Computed values

crystal  symmetry  theory  min. optical phonon freq. at Γ (imag. as negative) [cm^-1]
CaZrO₃  R3c  LDA  183.2